Crystal, Space group, Case, Functional, Remark, Binding-energy shift of the Zr 3d photoemission peak from its position in the defect-free material [eV]
ZrHfO4, Pc, "La-H pair (La_Zr–H_i), polar orthorhombic phase, Hf and Zr in alternate (001) planes, charge -2, atom: Zr with 7 O at 2.10 to 2.34 Å and 1 H at 2.12 Å, 2.1 Å from the defect", HSE06 ΔSCF on r2SCAN geometries, "such values missed their lab check, which had only other elements", -0.41
monoclinic ZrO2, P2_1/c, "Cl-vacancy pair (ClO–VO), charge -1, on the O site with 3 Zr at 2.05 to 2.16 Å, atom: Zr with 5 O at 2.13 to 2.34 Å and 1 Cl at 2.43 Å, 2.1 Å from the defect", HSE06 ΔSCF on r2SCAN geometries, "such values missed their lab check, which had only other elements", -3.29